Crystal, Space group, Case, Functional, Remark, Computed minimum direct band gap [eV]
HgInPTe, R3m, on the lattice of HgInPSe, QSGW, -, 0.809
IrVSi, F-43m, -, LDA (VWN), doubtful: the gap is so narrow that the bands may be crossed or inverted, 0.799